crystal, case, functional, remark, reaction enthalpy at 298 K [eV]
reaction W((CH3)3CN)2(N(CH3)2)2(g) + 2 NH3(g) → W(s) + 3 HN(CH3)2(g) + 3 CH3NCH2(g), -, ωB97M(2) with measured sublimation enthalpies, the same calculation in ωB97M-V missed its lab check, 5.28
reaction Pt(acac)2(g) + 3 HCHO(g) → Pt(s) + 3 C2H4(g) + 7 CO(g) + 4 H2(g), acac: acetylacetonate, ωB97M-V with measured sublimation enthalpies, this method missed its lab check, 3.39
reaction Ir(hfac)(CO)2(g) + Zn(C2H5)2(g) → Ir(s) + Zn(C2H5)(hfac)(g) + C2H4(g) + 2 CO(g) + 1/2 H2(g), hfac: hexafluoroacetylacetonate, ωB97M(2) with measured sublimation enthalpies, the same calculation in ωB97M-V missed its lab check, 1.09
reaction 1/3 [CuI]3(g) + 1/2 H2(g) → Cu(s) + HI(g), -, ωB97M-V with measured sublimation enthalpies, this method missed its lab check, 0.29
the reaction Ni(CO)4(g) + 2 SiH3Cl(g) → NiSi(s) + SiH2Cl2(g) + 4 CO(g) + 2 H2(g), -, ωB97M(2) with measured sublimation enthalpies and rev-vdW-DF2's formation energy of the solid, the same calculation in ωB97M-V missed its lab check, 2.73
reaction TaH3Cp2(g) + Si2Cl6(g) + 19/6 H2(g) → TaSi2(s) + 10/3 CH3CCH(g) + 6 HCl(g), -, ωB97M-V with measured sublimation enthalpies and rev-vdW-DF2's formation energy of the solid, this method missed its lab check, 7.77
reaction Rh(acac)(CO)2(g) + 3 HCOOH(g) → Rh(s) + 10 CO(g) + 13/2 H2(g), acac: acetylacetonate, ωB97M(2) with measured sublimation enthalpies, the same calculation in ωB97M-V missed its lab check, 7.34
the reaction Ti(CH3)2Cp2(g) + 2/3 Si3H8(g) → TiSi2(s) + 4 CH3CCH(g) + 8/3 H2(g), -, ωB97M(2) with measured sublimation enthalpies and rev-vdW-DF2's formation energy of the solid, the same calculation in ωB97M-V missed its lab check, 4.92
WOCl4(g) + 5 SiH2I2(g) = WSi2(s) + 2 SiCl2(g) + SiO(g) + 10 HI(g), -, CCSD(T) with measured sublimation enthalpies and rev-vdW-DF2's formation energy of the solid, -, 6.69
reaction Co(Me-amd)2(g) + 1/2 CH3OH(g) → Co(s) + 4 HCN(g) + 1/2 CO(g) + 4 CH4(g), "Me-amd: N,N'-dimethylacetamidinate", ωB97M-V with measured sublimation enthalpies, this method missed its lab check, 1.61